Simulation summary

Compound; Symmetry; Case; Theory; Remark; Formation energy [eV]
Ge₅SiTa₃; C2, monoclinic; neutral Ta vacancy (V_Ta) (next to 9 Ge and 1 Si), 27-atom supercell, referenced to the pure elements; LDA; doubtful: it includes the strain energy of another functional's geometry; 2.65
Mo₃N₄Ti; P6̄m2, hexagonal; neutral Ti vacancy (V_Ti), 32-atom supercell, referenced to the pure elements; SCAN; doubtful: it includes the strain energy of another functional's geometry; 3.20
graphite (C); P6₃/mmc, hexagonal; neutral O at an interstitial site (Oᵢ), 48-atom supercell, referenced to the pure elements; rVV10; -; 1.61
Hf₂O₇Y₂; C2/m, monoclinic; neutral Hf vacancy (V_Hf), 33-atom supercell, referenced to the pure elements; GGA-PBEsol; -; 17.23
C₂TaZr; R3̄m, rhombohedral; neutral Zr vacancy (V_Zr), 28-atom supercell, referenced to the pure elements; MACE-MPA-0 (machine-learned potential); -; 5.78
O₂Rb₂Sn; P2₁2₁2₁, orthorhombic; neutral Rb vacancy (V_Rb) (4-fold site), 40-atom supercell, referenced to the pure elements; GGA-PBE; -; 2.20
MoS₆W₂; -; neutral S-on-Mo antisite (S_Mo) in a sheet, 36-atom supercell, referenced to the pure elements; rSCAN; doubtful: it includes the strain energy of another functional's geometry; 6.55
Nb2CAs MAX phase; P63/mmc; neutral Nb vacancy, 32-atom cell, from the pure elements; AM05; doubtful: it includes the strain energy of another functional's geometry; 3.69
BeMg₂S₂Se; P3m1, trigonal; neutral Se-on-S antisite (Se_S) (next to 3 Be and 1 Mg), 24-atom supercell, referenced to the pure elements; revPBE; doubtful: it includes the strain energy of another functional's geometry; 0.16
ordered InSb₀.₇₅As₀.₂₅; P4̄3m, cubic; neutral As vacancy (V_As), 32-atom supercell, referenced to the pure elements; PET-OMat-S (machine-learned potential); -; 2.26
Si₂Sn; P3m1, trigonal; neutral Si vacancy (V_Si) (next to 1 Si and 3 Sn), in the silicon-rich limit, using a cell of 24 atoms; optB88-vdW; doubtful: it includes the strain energy of another functional's geometry; 1.21
NiCuZn2; Pmmm; neutral Cu-on-Ni antisite, 32-atom cell, from the pure elements; SevenNet-l3i5 (machine-learned potential); -; 0.31
C₆GeSi₅; P3m1, trigonal; neutral C vacancy (V_C) (site 4 of 6), 48-atom supercell, referenced to the pure elements; PBE+D3; doubtful: it includes the strain energy of another functional's geometry; 4.18
In2Ga3As5; Cm; neutral As vacancy (site 2 of 5), 40-atom cell, from the pure elements; GGA-PBE; doubtful: it includes the strain energy of another functional's geometry; 1.65
ordered MoS₀.₂₅Se₁.₇₅; Pm, monoclinic; neutral H at an interstitial site (Hᵢ), 24-atom supercell, referenced to the pure elements; revTPSS; doubtful: it includes the strain energy of another functional's geometry; 1.18
ordered W₀.₂₅Mo₀.₇₅Te₂; P6̄m2, hexagonal; neutral Te vacancy (V_Te) (site 1 of 4), 36-atom supercell, referenced to the pure elements; PET-OMat-S (machine-learned potential); doubtful: it includes the strain energy of another functional's geometry; 2.16
In2AlP3; P3m1; neutral Al vacancy, 24-atom cell, from the pure elements; GGA-PBE; doubtful; 4.50
Ta2NbN3; Pmc21; neutral H interstitial, 24-atom cell, from the pure elements; GGA-PBE; -; 0.85
CrSBr; Pmmn; neutral Cr vacancy, 36-atom cell, from the pure elements; rVV10; -; 3.03
Ge₂SbScTe₅; P3m1, trigonal; neutral Sb-on-Sc antisite (Sb_Sc), 36-atom supercell, referenced to the pure elements; r²SCAN+rVV10; -; 3.12
SnGe4Se2Te3; Cm; neutral Ge-on-Se antisite (site 2 of 2), 30-atom cell, from the pure elements; SevenNet-0 (machine-learned potential); -; 1.11
ordered HfGe₀.₅Si₀.₅O₄; I4̄m2, tetragonal; neutral O vacancy (V_O) (next to 1 Si), 36-atom supercell, referenced to the pure elements; GGA-PBE; doubtful: it includes the strain energy of another functional's geometry; 5.54
AlCNbTi; P3̄m1, trigonal; neutral Ti vacancy (V_Ti), 32-atom supercell, referenced to the pure elements; r²SCAN; -; 5.92
Au₄In₇Sb; Amm2, orthorhombic; neutral In vacancy (V_In) (site 2 of 5), 24-atom supercell, referenced to the pure elements; vdW-DF-cx; doubtful: it includes the strain energy of another functional's geometry; 1.08